Calculated properties

| crystal | space group | system | functional | thermopower at 600 K for a doping level of 1e+18 cm⁻³ [μV/K] | thermopower at 600 K for a doping level of 1e+19 cm⁻³ [μV/K] | thermopower at 600 K for a doping level of 1e+20 cm⁻³ [μV/K] | thermopower at 600 K for a doping level of 1e+21 cm⁻³ [μV/K] |
|---|---|---|---|---|---|---|---|
| AuBaSeF | Cmme | hole carriers | HSE06 + spin-orbit coupling | 525 | 327 | 133 | 54 |